Compound & Space group & Functional & Adsorption energy of H by a learned potential, on a structure that it relaxed and DFT didn't [eV] & Adsorption energy of CH3 by a learned potential, on a structure that it relaxed and DFT didn't [eV] & Adsorption energy of H less that of CH3 by a learned potential, on a structure that it relaxed and DFT didn't [eV] \\
\hline
LaCu₂P₂(103) surface & #139 & learned potential, on a structure that it relaxed and DFT didn't & -0.30 & 0.34 & -0.64 \\